Computed values

At the r²SCAN+rVV10 level, rhombohedral Zr5Ga2C3 (01-12) (space group R-3m, no. 166) shows a surface energy σ of 2.04 J/m^2.